Computed values

Q: What does r²SCAN+D3(BJ)-ATM give for hafnium(IV) sulfide in R-3m, #166?
A: The energy relative to the 1T phase is 6.02 meV/atom.